Calculated properties

| Crystal | Symmetry | System | Method | Result |
|---|---|---|---|---|
| Ta3Fe8Ga | P3m1 | - | PBEsol+DMFT at 600 K with a fixed double counting, paramagnetic | charge gap of the paramagnetic DMFT solution 0.0 eV; DMFT mass enhancement 1/Z 2.00; γ per formula unit (DMFT) 96.8 mJ/(mol K²); maximum instantaneous local moment along a single axis (DMFT) 1.99 Bohr magnetons; largest PM-state long-lived site magnetic moment along one axis calculated with DMFT 0.90 Bohr magnetons |
| Mg<sub>3</sub>Hf<sub>2</sub>Ni<sub>2</sub> | Cmmm, no. 65 | - | PBEsol+DMFT at 600 K with a fixed double counting, paramagnetic | charge gap of the paramagnetic DMFT solution 0.0 eV; DMFT mass enhancement 1/Z 1.05; γ per formula unit (DMFT) 7.9 mJ/(mol K²); maximum instantaneous local moment along a single axis (DMFT) 1.03 Bohr magnetons; largest PM-state long-lived site magnetic moment along one axis calculated with DMFT 0.04 Bohr magnetons |
| CrGa4 | Im-3m | - | PBEsol+DMFT at 600 K with a fixed double counting, paramagnetic | charge gap of the paramagnetic DMFT solution 0.0 eV; DMFT mass enhancement 1/Z 1.25; γ per formula unit (DMFT) 1.4 mJ/(mol K²); DMFT local moment μ<sub>loc</sub> (instantaneous) 1.94 Bohr magnetons; long-time μ<sub>loc</sub> (DMFT) 0.14 Bohr magnetons |
| Fe<sub>2</sub>CoSn | F-43m, no. 216 | - | PBEsol+DMFT at 600 K with a fixed double counting, paramagnetic | charge gap of the paramagnetic DMFT solution 0.0 eV; maximum instantaneous local moment along a single axis (DMFT) 2.75 Bohr magnetons; long-time μ<sub>loc</sub> (DMFT) 2.55 Bohr magnetons |
| Ti<sub>3</sub>SnN | Pm-3m, no. 221 | double counting: fixed, bands: pbesol, kelvin: 600 | PBEsol+DMFT at 600 K with a fixed double counting, paramagnetic | charge gap of the paramagnetic DMFT solution 0.0 eV; DMFT mass enhancement 1/Z 1.43; γ per formula unit (DMFT) 43.2 mJ/(mol K²); largest PM-state long-lived site magnetic moment along one axis calculated with DMFT 0.42 Bohr magnetons; maximum instantaneous local moment along a single axis (DMFT) 1.65 Bohr magnetons |
| FeSiB | Cmcm | double counting: fixed, bands: pbesol, kelvin: 600 | PBEsol+DMFT at 600 K with a fixed double counting, paramagnetic | charge gap of the paramagnetic DMFT solution 0.0 eV; DMFT mass enhancement 1/Z 1.76; γ per formula unit (DMFT) 11.9 mJ/(mol K²); largest PM-state long-lived site magnetic moment along one axis calculated with DMFT 0.62 Bohr magnetons; maximum instantaneous local moment along a single axis (DMFT) 1.80 Bohr magnetons |
| Co4Ga3Ge | Im-3m | double counting: fixed, bands: pbesol, kelvin: 600 | PBEsol+DMFT at 600 K with a fixed double counting, paramagnetic | charge gap of the paramagnetic DMFT solution 0.0 eV; DMFT mass enhancement 1/Z 1.65; γ per formula unit (DMFT) 46.7 mJ/(mol K²); largest PM-state long-lived site magnetic moment along one axis calculated with DMFT 0.31 Bohr magnetons; maximum instantaneous local moment along a single axis (DMFT) 1.38 Bohr magnetons |
| Fe<sub>13</sub>Ga<sub>3</sub> | Amm2, no. 38 | - | r2SCAN+DMFT at 600 K with a fixed double counting, paramagnetic | charge gap of the paramagnetic DMFT solution 0.0 eV; maximum instantaneous local moment along a single axis (DMFT) 2.58 Bohr magnetons; largest PM-state long-lived site magnetic moment along one axis calculated with DMFT 2.27 Bohr magnetons |
| kagome Fe<sub>3</sub>Sn<sub>2</sub> | R-3m, no. 166 | - | r2SCAN+DMFT at 600 K with a fixed double counting, paramagnetic | charge gap of the paramagnetic DMFT solution 0.0 eV; DMFT local moment μ<sub>loc</sub> (instantaneous) 2.232 Bohr magnetons; long-time μ<sub>loc</sub> (DMFT) 1.58 Bohr magnetons |
| Ni4Sb | I4/m | u: 7.7, double counting: fixed, bands: pbesol, kelvin: 600 | PBEsol+DMFT at 600 K with U = 7.7 eV, no U on the anions and a fixed double counting, paramagnetic | charge gap of the paramagnetic DMFT solution 0.0 eV; DMFT mass enhancement 1/Z 1.47; γ per formula unit (DMFT) 13.2 mJ/(mol K²); largest PM-state long-lived site magnetic moment along one axis calculated with DMFT 0.10 Bohr magnetons; maximum instantaneous local moment along a single axis (DMFT) 0.97 Bohr magnetons |
| ScMn6GaGe5 | P-6m2 | j: 0.68, double counting: fixed, bands: pbesol, kelvin: 600 | PBEsol+DMFT at 600 K with J = 0.68 eV and a fixed double counting, paramagnetic | charge gap of the paramagnetic DMFT solution 0.0 eV; largest PM-state long-lived site magnetic moment along one axis calculated with DMFT 1.69 Bohr magnetons; maximum instantaneous local moment along a single axis (DMFT) 2.48 Bohr magnetons |
| Fe5B2 | Cmmm | u: 5.6, double counting: fixed, bands: pbesol, kelvin: 600 | PBEsol+DMFT at 600 K with U = 5.6 eV and a fixed double counting, paramagnetic | charge gap of the paramagnetic DMFT solution 0.0 eV; largest PM-state long-lived site magnetic moment along one axis calculated with DMFT 1.94 Bohr magnetons; maximum instantaneous local moment along a single axis (DMFT) 2.43 Bohr magnetons |
| LiMn4N4 | I4/m | u: 5.8, double counting: following, bands: r2scan, kelvin: 600 | r2SCAN+DMFT at 600 K with U = 5.8 eV, paramagnetic | charge gap of the paramagnetic DMFT solution 0.0 eV; largest PM-state long-lived site magnetic moment along one axis calculated with DMFT 1.41 Bohr magnetons; maximum instantaneous local moment along a single axis (DMFT) 2.45 Bohr magnetons |
| ZrTi2H4 | Fd-3m | - | PBEsol+DMFT at 600 K with a fixed double counting, paramagnetic | charge gap of the paramagnetic DMFT solution 0.0 eV; DMFT mass enhancement 1/Z 1.17; γ per formula unit (DMFT) 1.2 mJ/(mol K²); maximum instantaneous local moment along a single axis (DMFT) 1.64 Bohr magnetons; largest PM-state long-lived site magnetic moment along one axis calculated with DMFT 0.10 Bohr magnetons |
| MnPtAl | P6<sub>3</sub>/mmc, no. 194 | - | PBEsol+DMFT at 600 K with a fixed double counting, paramagnetic | charge gap of the paramagnetic DMFT solution 0.0 eV; maximum instantaneous local moment along a single axis (DMFT) 3.77 Bohr magnetons; largest PM-state long-lived site magnetic moment along one axis calculated with DMFT 3.64 Bohr magnetons |
| HfCoGa | P-62m, no. 189 | - | PBEsol+DMFT at 600 K with a fixed double counting, paramagnetic | charge gap of the paramagnetic DMFT solution 0.0 eV; DMFT mass enhancement 1/Z 1.28; γ per formula unit (DMFT) 6.7 mJ/(mol K²); maximum instantaneous local moment along a single axis (DMFT) 1.44 Bohr magnetons; largest PM-state long-lived site magnetic moment along one axis calculated with DMFT 0.29 Bohr magnetons |
| Bi2NiO6 | P42/mnm | double counting: following, bands: pbesol, kelvin: 600 | PBEsol+DMFT at 600 K with no U on the anions, paramagnetic | charge gap of the paramagnetic DMFT solution 0.0 eV; largest PM-state long-lived site magnetic moment along one axis calculated with DMFT 1.67 Bohr magnetons; maximum instantaneous local moment along a single axis (DMFT) 1.79 Bohr magnetons |
| Ti<sub>4</sub>CN<sub>2</sub> | Cmcm, no. 63 | - | PBEsol+DMFT at 600 K with a fixed double counting, paramagnetic | charge gap of the paramagnetic DMFT solution 0.0 eV; DMFT mass enhancement 1/Z 1.16; γ per formula unit (DMFT) 5.7 mJ/(mol K²); maximum instantaneous local moment along a single axis (DMFT) 1.52 Bohr magnetons; largest PM-state long-lived site magnetic moment along one axis calculated with DMFT 0.07 Bohr magnetons |
| FeIr<sub>3</sub> | Pm-3m, no. 221 | double counting: fixed, kelvin: 600 | r2SCAN+DMFT at 600 K with a fixed double counting, paramagnetic | charge gap of the paramagnetic DMFT solution 0.0 eV; DMFT mass enhancement 1/Z 1.34; γ per formula unit (DMFT) 12.8 mJ/(mol K²); largest PM-state long-lived site magnetic moment along one axis calculated with DMFT 0.68 Bohr magnetons; maximum instantaneous local moment along a single axis (DMFT) 1.99 Bohr magnetons |
| Cu<sub>2</sub>Cr<sub>3</sub>SbS<sub>8</sub> | R-3m, no. 166 | - | PBEsol+DMFT at 600 K with a fixed double counting, paramagnetic | charge gap of the paramagnetic DMFT solution 0.0 eV; maximum instantaneous local moment along a single axis (DMFT) 3.33 Bohr magnetons; long-time μ<sub>loc</sub> (DMFT) 3.10 Bohr magnetons |
| ZrTi<sub>3</sub>N<sub>4</sub> | Cmmm, no. 65 | - | PBEsol+DMFT at 600 K with a fixed double counting, paramagnetic | charge gap of the paramagnetic DMFT solution 0.0 eV; DMFT mass enhancement 1/Z 1.19; γ per formula unit (DMFT) 9.5 mJ/(mol K²); maximum instantaneous local moment along a single axis (DMFT) 1.46 Bohr magnetons; largest PM-state long-lived site magnetic moment along one axis calculated with DMFT 0.13 Bohr magnetons |
| Ti<sub>3</sub>SnC | Pm-3m, no. 221 | double counting: fixed, bands: pbesol, kelvin: 600 | PBEsol+DMFT at 600 K with a fixed double counting, paramagnetic | charge gap of the paramagnetic DMFT solution 0.0 eV; DMFT mass enhancement 1/Z 1.33; γ per formula unit (DMFT) 13.5 mJ/(mol K²); largest PM-state long-lived site magnetic moment along one axis calculated with DMFT 0.25 Bohr magnetons; maximum instantaneous local moment along a single axis (DMFT) 1.64 Bohr magnetons |
| HfNi<sub>4</sub>As<sub>2</sub> | P4<sub>2</sub>/mnm, no. 136 | - | PBEsol+DMFT at 600 K with a fixed double counting, paramagnetic | charge gap of the paramagnetic DMFT solution 0.0 eV; DMFT mass enhancement 1/Z 1.37; γ per formula unit (DMFT) 20.6 mJ/(mol K²); maximum instantaneous local moment along a single axis (DMFT) 0.99 Bohr magnetons; largest PM-state long-lived site magnetic moment along one axis calculated with DMFT 0.08 Bohr magnetons |
| GdFeAl<sub>4</sub> | P2<sub>1</sub>/m, no. 11 | double counting: fixed, bands: r2scan, kelvin: 600 | r2SCAN+DMFT at 600 K with a fixed double counting, paramagnetic | charge gap of the paramagnetic DMFT solution 0.0 eV; DMFT mass enhancement 1/Z 1.37; γ per formula unit (DMFT) 11.7 mJ/(mol K²); long-time μ<sub>loc</sub> (DMFT) 0.46 Bohr magnetons; DMFT local moment μ<sub>loc</sub> (instantaneous) 1.716 Bohr magnetons |